Calculations on neutral W on the Nb site (WNb) in W2NbZrN4 [P-6m2] (supercell size: 32 atoms, reference: pure elements) with r²SCAN (remark: doubtful) yield a formation energy of 2.6 eV.
Calculations on a (010)-oriented surface of Ni2CoMo3Si3 [Imm2] (slab thickness = 4.0 Å) with r²SCAN yield a surface formation energy of 2.0 J/m².
Calculations on a neutral Li interstitial in FrOsF6 [R-3] (24-atom cell) with HSE06 (remark: doubtful) yield a calculated width of the largest electronic gap close to EF of 2.018 eV.
Calculations on Cu substituting for Ni in Rh2PtNi [P4/mmm] (1 in 8) with BEEF-vdW yield a density of states N(E) averaged over approximately EF ± 0.4 eV of 1.417 states/eV per atom, a spin polarisation near the Fermi level of -23.59 %, a total spin moment per cell of 13.41 Bohr magnetons and a largest single-site spin moment (m_max) of 0.831 Bohr magnetons.
Calculations on Ag substituting for Bi in Pt5GaBi [P4/mmm] (1 in 4) with r²SCAN yield a density of states N(E) averaged over approximately EF ± 0.4 eV of 0.500 states/eV per atom.
With vdW-DF-cx, we obtain for a (010)-oriented surface of SnRh5 [C2/m] (slab thickness = 3.9 Å) a density of states N(E) averaged over approximately EF ± 0.2 eV of 2.032 states/eV per atom.
With HSE06, we obtain for a (110)-oriented surface of Ta2Mn2O7 [C2/m] (slab thickness = 10.5 Å) (remark: not the ground state) a magnetic moment per atom of 0.9 μB per atom.
With HSE06, we obtain for the (10-10) surface of KIBr2 [R-3m] (9.1 Å film) a surface formation energy of 0.1 J/m².
Calculations on an O-for-N substitution (ON) (next to 6 Sc) in AlSc6N7 [R-3] (1 in every 14 substituted) with WC (remark: doubtful: it includes the strain energy of another functional's geometry) yield a ΔE_sub of -3.0 eV.
With HSE06, we obtain for a (010)-oriented surface of OsLi3O4 [C2/m] (slab thickness = 5.8 Å) (remark: not the ground state) a calculated VBM–CBM gap of 2.0 eV.
Calculations on the (110) surface of RbKNaSb [F-43m] (8.6 Å film) with r²SCAN yield a valence band maximum below the vacuum level of 2.2 eV.
With HSE06, we obtain for a (001)-oriented surface of Fe2P [Pnma] (slab thickness = 12.9 Å) a magnetic moment per atom of 1.4 μB per atom.
Calculations on a (10-10)-oriented surface of AuPt2Ba6 [P-31m] (slab thickness = 20.5 Å) with PBEsol yield a density of states N(E) averaged over approximately EF ± 0.2 eV of 0.715 states/eV per atom.
With r2SCAN+SOC, we obtain for a (10-10)-oriented surface of AlYMg [P-62m] (slab thickness = 6.3 Å) a work function of 3.0 eV.
With r2SCAN+D3(BJ)-ATM, we obtain for a Si-for-Al substitution (SiAl) (site 2 of 4) in ordered Ga0.125Al0.875P [P-42m] (1 in every 14 substituted) (remark: doubtful) a total spin moment per cell of 0.192 Bohr magnetons and a largest single-site spin moment (m_max) of 0.021 Bohr magnetons.
With r²SCAN, we obtain for a (010)-oriented surface of Rh2CaB2 [Fddd] (slab thickness = 6.9 Å) a mean nearest-neighbor separation of 2.186 angstrom, a z_max − z_min of the slab's atomic positions of 5.480 angstrom and a separation of the closest pair of atoms of 1.941 angstrom.